Within r2SCAN+rVV10, the reaction Nb-O + CH3OH → Nb-OCH3 + H-O of one molecule with one Nb-O bond in amorphous Nb2O5 network (at one 2.15 Å bond picked as typical, with the attacked Nb bonded to 6 O, and the leaving O to 3 Nb at angles of 118° and 131° to the bond, with the molecule beside it, before it reacts) (remark: a learned potential made the glass; other bonds change too) is found to have a partial charge of the attacked niobium from Bader analysis of 2.87 e, a Bader effective charge of the departing O atom of -1.21 e, a Bader charge of the oxygen from the molecule of -1.20 e and a QTAIM charge of the transferred H atom of 0.66 e.
Within rev-vdW-DF2//r2SCAN+rVV10, the reaction O-WF5* + tBuOH → O-WF4(OtBu)* + HF (co-reactant's ligand exchange; following O-H* + WF6 → O-WF5* + HF; the grafted W is bonded to one O of the surface) on OH-terminated α-cristobalite SiO2(101) with 4.9 OH nm⁻² as single silanols (1.63 nm² cell) (remark: r2SCAN+rVV10 missed its lab check on barriers; a higher saddle may lie on the way) is found to have an E_a (from the adsorbed state) of 1.10 eV, a saddle-point energy relative to the reactant asymptote of 0.16 eV and an activation barrier for the reverse reaction, starting from the adsorbed products of 0.75 eV.
An O atom (bonded to 2 Hf at 1.92 to 1.98 Å with an angle of 116°; 2.4 Å from the defect's centre; 1.2 Å into the amorphous HfO2 from the interface) at an O vacancy (charge +1; spin moment 1 μB; 3.2 Å into the amorphous HfO2 from the interface) in a stack of a-HfO2 on monolayer WS2 was studied in HSE06 on HSE06+D3(BJ) geometries (remark: one small model of the interface), where its net charge on O from ground-state IAO population analysis equals -0.73 e.
Within ωB97X-D3(BJ), the reactant complex of the gas-phase ligand exchange Rh(Me-amd)(CO)2 + Zn(C2H5)2 → Rh(C2H5)(CO)2 + Zn(Me-amd)(C2H5) (singlet; Me-amd: N,N'-dimethylacetamidinate) is found to have a distance between the Zn and N atoms that become bonded in the reaction of 2.36 Å and a Mayer bond order (MBO) of the Zn–N bond created during the reaction of 0.12.